Calculated properties

[GGA-PBEsol] tetragonal sodium chromate (Na2CrO4) in I-42m, neutral chromium vacancy defect (v_Cr), 28-atom host supercell: total magnetic moment per cell = 6 μ_B, max. atomic spin moment ms = 1.382 μ_B
[GGA-PBEsol] monoclinic UCd2O5 in C2/c, neutral native uranium interstitial (U_i), 32-atom host supercell: total magnetic moment per cell = 5.942 μ_B